Compound & System & Theory & Remark & Result \\
\hline
amorphous SiO$_{2}$ with 4.1 OH/nm² & band of the Si-H stretch of SiH3 bonded to O (the lower in wavenumber of 2 such; one mode per cell) at the reacting site after the step O-H* + SiH3(NiPr2) → O-SiH3* + HNiPr2, 1.5 nm² supercell & r2SCAN+rVV10 & one small patch, and a learned potential made the glass; the product may have lower forms & mean internuclear distance r of the bonds taking part in the stretch 1.492 Å; longitudinal Cartesian force constant between the bonded atoms 15.5 eV/Å² \\
otherwise H-covered Si(001)-2×1 & band of the symmetric Ge-Si stretch of Si bonded to two Cl and two Ge (mixed with the symmetric Si-Cl stretch of Cl bonded to Si; motion of the slab's own bonds; one mode per cell) at the reacting site after the step SiCl2(g) → SiCl2* (at the two atoms of one dimer (bare Ge and bare Ge)), 2.4 nm² cell & rev-vdW-DF2 & the product may have lower forms & mean internuclear distance r of the bonds taking part in the stretch 2.355 Å \\